Computed values

With PBEsol, we obtain for ScAl<sub>2</sub>F<sub>9</sub> [P-3m1] a relative permittivity ε<sub>r</sub> (electronic contribution, averaged over directions) of 2.050, a polarization-averaged long-wavelength refractive index of 1.432 and an optical birefringence (extraordinary minus ordinary) of 0.005.
With r2SCAN, we obtain for Cu<sub>2</sub>ZnI<sub>3</sub>Cl [Cm] a relative permittivity ε<sub>r</sub> (electronic contribution, averaged over directions) of 4.716 and a polarization-averaged long-wavelength refractive index of 2.172.
With PBEsol, we obtain for NaLaAuAs [F-43m] (remark: doubtful) a relative permittivity ε<sub>r</sub> (electronic contribution, averaged over directions) of 39.41, an orientation-averaged phonon thermal conductivity at 300 K of 1.071 W m⁻¹ K⁻¹, an isotopically pure lattice thermal conductivity κ<sub>pure</sub> at 300 K, averaged over x, y and z of 1.071 W m⁻¹ K⁻¹ and a polarization-averaged long-wavelength refractive index of 6.278.
With PBEsol, we obtain for KRb4CuO2Se [P4/mmm] (remark: doubtful) a relative permittivity ε<sub>r</sub> (electronic contribution, averaged over directions) of 3.383 and a polarization-averaged long-wavelength refractive index of 1.839.
Calculations on Li2SrBr4 [C2/m] with r2SCAN+D3(BJ)-ATM yield a relative permittivity ε<sub>r</sub> (electronic contribution, averaged over directions) of 2.763 and a polarization-averaged long-wavelength refractive index of 1.662.
With r2SCAN+D3(BJ)-ATM, we obtain for CsRbO<sub>2</sub> [C222<sub>1</sub>] a relative permittivity ε<sub>r</sub> (electronic contribution, averaged over directions) of 2.848 and a polarization-averaged long-wavelength refractive index of 1.688.
Calculations on InGaSTe [Pm] (+2% biaxial strain in the (001) plane, other dimensions held) with PBEsol (remark: doubtful) yield a relative permittivity ε<sub>r</sub> (electronic contribution, averaged over directions) of 13.42 and a polarization-averaged long-wavelength refractive index of 3.663.
With PBEsol, we obtain for Sc2Se2Te [Immm] (remark: doubtful) a relative permittivity ε<sub>r</sub> (electronic contribution, averaged over directions) of 12.28, an orientation-averaged phonon thermal conductivity at 300 K of 5.626 W m⁻¹ K⁻¹, an isotopically pure lattice thermal conductivity κ<sub>pure</sub> at 300 K, averaged over x, y and z of 5.699 W m⁻¹ K⁻¹ and a polarization-averaged long-wavelength refractive index of 3.503.
With PBEsol, we obtain for Mg2Cd2SSe3 [P3m1] (-1% biaxial strain in the (11-20) plane) (remark: doubtful) a relative permittivity ε<sub>r</sub> (electronic contribution, averaged over directions) of 5.743 and a polarization-averaged long-wavelength refractive index of 2.396.
Calculations on ordered cubic perovskite Pb<sub>2</sub>InNbO<sub>6</sub> with GAM yield a relative permittivity ε<sub>r</sub> (electronic contribution, averaged over directions) of 6.462, a polarization-averaged long-wavelength refractive index of 2.542 and an optical birefringence (extraordinary minus ordinary) of 0.000.
Calculations on BaPdO<sub>3</sub> [P6<sub>3</sub>mc] with PBEsol yield a relative permittivity ε<sub>r</sub> (electronic contribution, averaged over directions) of 5.710 and a polarization-averaged long-wavelength refractive index of 2.389.
Calculations on CsNa<sub>2</sub>H<sub>2</sub>F [Immm] with r2SCAN yield a relative permittivity ε<sub>r</sub> (electronic contribution, averaged over directions) of 2.610 and a polarization-averaged long-wavelength refractive index of 1.616.
With PBEsol, we obtain for BaBiAsB<sub>2</sub>O<sub>7</sub> [R3] a relative permittivity ε<sub>r</sub> (electronic contribution, averaged over directions) of 4.055, a polarization-averaged long-wavelength refractive index of 2.014 and an optical birefringence (extraordinary minus ordinary) of -0.196.
With r2SCAN+D3(BJ), we obtain for Sr<sub>2</sub>ZnTe<sub>2</sub>F<sub>2</sub> [P-4m2] a relative permittivity ε<sub>r</sub> (electronic contribution, averaged over directions) of 5.149, a polarization-averaged long-wavelength refractive index of 2.269 and an optical birefringence (extraordinary minus ordinary) of -0.285.
With r2SCAN+D3(BJ), we obtain for CdMg<sub>2</sub>O<sub>3</sub> [P3m1] a relative permittivity ε<sub>r</sub> (electronic contribution, averaged over directions) of 3.557 and a polarization-averaged long-wavelength refractive index of 1.886.
Calculations on La2SnSe4 [C2/m] (on the lattice of Y2SnSe4) with PBEsol (remark: doubtful) yield a relative permittivity ε<sub>r</sub> (electronic contribution, averaged over directions) of 10.97 and a polarization-averaged long-wavelength refractive index of 3.312.
With r2SCAN, we obtain for MgCd3S3Se [Cm] a relative permittivity ε<sub>r</sub> (electronic contribution, averaged over directions) of 5.113 and a polarization-averaged long-wavelength refractive index of 2.261.
With PBEsol, we obtain for GaB<sub>4</sub>As<sub>2</sub>P<sub>2</sub>Sb [P1] a relative permittivity ε<sub>r</sub> (electronic contribution, averaged over directions) of 11.41 and a polarization-averaged long-wavelength refractive index of 3.377.
With PBEsol, we obtain for MgZn<sub>3</sub>Se<sub>4</sub> [P-43m] (on the lattice of MgZn3S4) a relative permittivity ε<sub>r</sub> (electronic contribution, averaged over directions) of 6.508, a polarization-averaged long-wavelength refractive index of 2.551 and an optical birefringence (extraordinary minus ordinary) of 0.000.
Calculations on Li<sub>3</sub>Ti<sub>3</sub>Ir<sub>3</sub>Sn<sub>2</sub>Si [Imm2] with PBEsol (remark: doubtful) yield a relative permittivity ε<sub>r</sub> (electronic contribution, averaged over directions) of 19.41 and a polarization-averaged long-wavelength refractive index of 4.405.
With LDA, we obtain for Al3BN4 [P-43m] (+0.5% biaxial strain in the (110) plane) a relative permittivity ε<sub>r</sub> (electronic contribution, averaged over directions) of 4.807 and a polarization-averaged long-wavelength refractive index of 2.192.
Calculations on CsBrF<sub>2</sub> [Pnnm] (at 2 GPa) with r2SCAN yield a relative permittivity ε<sub>r</sub> (electronic contribution, averaged over directions) of 2.531 and a polarization-averaged long-wavelength refractive index of 1.591.
With PBEsol, we obtain for CaGa<sub>2</sub>SiN<sub>4</sub> [I-42m] a relative permittivity ε<sub>r</sub> (electronic contribution, averaged over directions) of 5.852, a polarization-averaged long-wavelength refractive index of 2.419 and an optical birefringence (extraordinary minus ordinary) of -0.045.
Calculations on CsCaP [P4/nmm] (at 8 GPa) with LDA (remark: doubtful) yield a relative permittivity ε<sub>r</sub> (electronic contribution, averaged over directions) of 7.168 and a polarization-averaged long-wavelength refractive index of 2.677.